{"formula": "orthorhombic Sb2Se3", "sg": "Pnma", "case": "carriers: electrons", "xc": "HSE06 without spin-orbit coupling, at 300 K", "DOS mass of electrons mde (HSE06 w/o SOC) [m0]": 1.28}